Calculated properties

Ca+Ge co-substituted rocksalt AlN (cation-site fractions: 25% Ca, 25% Ge), zero stress, one Al24Ca12Ge12N48 special quasirandom structure (SQS); r2SCAN+rVV10; effective coordination number of Al: 4.8; mean bond length of Al: 2.005 Å; effective coordination number of Ge: 4.4; mean bond length of Ge: 1.946 Å; effective coordination number of Ca: 5.6; mean bond length of Ca: 2.371 Å
zinc blende Al0.67Sc0.33N co-doped with 4.17% Mg and 4.17% Hf on the cation sites, zero stress, one Al28Sc16Hf2Mg2N48 special quasirandom structure (SQS); r2SCAN+rVV10; effective coordination number of Al: 4.0; mean bond length of Al: 1.915 Å; effective coordination number of Sc: 4.0; mean bond length of Sc: 2.075 Å; effective coordination number of Mg: 4.0; mean bond length of Mg: 2.072 Å
zinc blende Al0.75Sc0.25N with As on 2.08% of the anion sites, zero stress, one Al36Sc12N47As special quasirandom structure (SQS); r2SCAN+rVV10; effective coordination number of Al: 3.9; mean bond length of Al: 1.909 Å; effective coordination number of Sc: 4.0; mean bond length of Sc: 2.075 Å; effective coordination number of N: 3.8; mean bond length of N: 1.935 Å
layered hexagonal (held flat) Al0.75Sc0.25N with Zn on 8.33% of the cation sites and Ti on 8.33% of the cation sites, stress-free, one quasi-random Al28Sc12Ti4Zn4N48 cell; r2SCAN+rVV10; effective coordination number of Al: 4.5; mean bond length of Al: 1.965 Å; effective coordination number of Ti: 4.6; mean bond length of Ti: 1.980 Å; effective coordination number of Sc: 4.9; mean bond length of Sc: 2.111 Å
zinc blende Al0.75Sc0.25N co-doped with 4.17% Mg and 4.17% Zr on the cation sites, zero stress, one Al32Sc12Zr2Mg2N48 special quasirandom structure (SQS); r2SCAN+rVV10; effective coordination number of Al: 4.0; mean bond length of Al: 1.911 Å; effective coordination number of Sc: 4.0; mean bond length of Sc: 2.067 Å; effective coordination number of Mg: 4.0; mean bond length of Mg: 2.054 Å